First-principles data

When PtIn6Ge2 (P-62m) is calculated with DFT-r2SCAN, the formation energy per atom is -0.10 eV/atom.